Computed values

Task: estimate the DFT (r2SCAN) result for Er3Si5 on Si(110), with Ge segregated at the interface.
Answer: specific interfacial energy 0.54 J/m2

Task: estimate the DFT (r2SCAN) result for Ir2Si on Si(001), with F segregated at the interface.
Answer: specific interfacial energy -0.71 J/m2

Q: What does DFT (r2SCAN) give for Nb2AlC on c-BN(110)?
A: The specific interfacial energy is 2.55 J/m2.

Task: estimate the DFT (r2SCAN) result for Ti2N on 6H-SiC(000-1).
Answer: specific interfacial energy 1.95 J/m2

Q: What does DFT (r2SCAN) give for IrSi on Si(110), with Se segregated at the interface?
A: The specific interfacial energy is 0.95 J/m2.

Q: What does DFT (r2SCAN) give for Ti3Rh5 on AlN(000-1)?
A: The specific interfacial energy is 2.37 J/m2.

Q: What does DFT (r2SCAN) give for Ni2P on GaSb(001)?
A: The specific interfacial energy is 0.82 J/m2.

Task: estimate the DFT (r2SCAN) result for Au3Cu on AlGaN2(10-10).
Answer: specific interfacial energy 1.68 J/m2

Task: estimate the DFT (r2SCAN) result for Nb5Sb4 on SiGe(001).
Answer: specific interfacial energy 0.93 J/m2

Q: What does DFT (r2SCAN) give for V3Pd on Si(111)?
A: The specific interfacial energy is -0.27 J/m2.

Q: What does DFT (r2SCAN) give for RhGa on InGaP2(001)?
A: The specific interfacial energy is 0.72 J/m2.

Q: What does DFT (r2SCAN) give for PdSn4 on SiGe(110)?
A: The specific interfacial energy is 0.63 J/m2.